ZnPtAs in F-43m was studied in HSE, where its ΔH_f equals -0.45 eV/atom.